An O atom (in C13H17O4Zr; bonded to C and O; accepting an H bond from O; one of 2 alike) of the adsorbed product of the step O-Zr(MeCp)2(OMe)* + O3 → O-Zr(MeCp)(OMe)(MeCpO3)* (earlier: Zr(MeCp)2Me(OMe) binds at O-H and loses Me as CH4) on α-cristobalite SiO2(101) with 4.9 single silanols per nm² (coverage 0.61 per nm²) was studied in HSE06 ΔSCF on r²SCAN+rVV10 geometries (remark: its lab check passed, but had no case like this; the product may have lower forms; less sure, as electrons probably drifted into a level that the hole pulls down), where its O 1s binding energy (referenced to the vacuum level of the adsorbate-free surface, calibrated to one measured line) equals 539.54 eV and its E_B(O 1s) − E_B(substrate O 1s) equals 1.59 eV.